Calculated properties

formula; space group; functional; magnetic moment [μB/atom]
Mn-Ni-Zn compound MnNi6Zn5; Cmmm; DFT-r2SCAN; 0.00
SrAg2MnCl6 (strontium silver manganese chloride); R-3; r2SCAN+U+rVV10; 0.50
Mn-Pt-Sn compound MnPt5Sn; P4/mmm; DFT-r2SCAN; 0.62
C10H22I2N10NiS2; P-1; r2SCAN+rVV10; 0.04
Fe-Pt-Zn compound Fe2Pt9Zn; P4/mmm; DFT-r2SCAN; 0.00
Co2(AsO4)Cl; P21/m; r2SCAN+U; 0.00
Tl2NpO4; I4/mmm; r2SCAN+U; 0.00
Sc2FePt3Si4 (scandium iron platinum silicide); P-4m2; DFT-r2SCAN; 0.00
Ti5Ga2Ge (titanium gallium germanide); I4/mcm; DFT-r2SCAN; 0.53
Cu3ZnMn4O12; Im-3; r2SCAN+U; 0.45
Hf-V-Ga compound Hf2V3Ga; R-3m; DFT-r2SCAN; 0.23
Ba3Ru2OsO9 (barium ruthenium osmium oxide); R-3m; DFT-r2SCAN; 0.00
Na2TlPuI6 (sodium thallium plutonium iodide); R3; r2SCAN+rVV10; 0.50
Ag7ZnF12; R-3; DFT-r2SCAN; 0.15
RbTi2Cl6 (rubidium titanium chloride); C2/m; r2SCAN+U+rVV10; 0.33
TaCo6Zn5; Cmmm; DFT-r2SCAN; 0.00
Cr-Al compound Cr3Al8; C2/m; DFT-r2SCAN; 0.00
Sc-Hf-Ga compound Sc2HfGa2; P4/mbm; DFT-r2SCAN; 0.29
Cs3RbMn2Cl8 (cesium rubidium manganese chloride); P-3m1; r2SCAN+U+rVV10; 0.00
Na3Ca2TeO6; C2/m; DFT-r2SCAN; 0.07
La2Co2Br (lanthanum cobalt bromide); P-6m2; DFT-r2SCAN; 0.52
YPuAs2; R-3m; DFT-r2SCAN; 0.00
Na2Li2TcO4 (sodium lithium technetium oxide); C2/m; DFT-r2SCAN; 0.00
CuCoCrO4; P4122; r2SCAN+U; 0.29
Cs2Cu3InF12 (cesium copper indium fluoride); C2/m; DFT-r2SCAN; 0.00
Fe2Si3; P-3m1; DFT-r2SCAN; 0.00
Ti-Nb-Mo compound Ti6NbMo2; P-3m1; DFT-r2SCAN; 0.21
Sr-Y-Bi compound SrYBi; I4/mmm; r2SCAN+rVV10; 0.25
Zr-Ti-In compound Zr6TiIn; P4/mmm; DFT-r2SCAN; 0.00
Cr2W3O12 (chromium tungsten oxide); R-3; r2SCAN+U; 0.00
LaFeSi (lanthanum iron silicide); P4/nmm; DFT-r2SCAN; 0.00
Sc-Ni-Zn compound Sc12Ni5Zn; Immm; DFT-r2SCAN; 0.00